GaMo4Se4S4 [F-43m] was studied in r²SCAN, where its theoretical bandgap energy equals 0.4 eV.